According to r²SCAN+rVV10, Cs2LiTlBr5 (Cmc21) has a band centre from the Fermi level (filled shells, Br 4p) of -2.10 eV.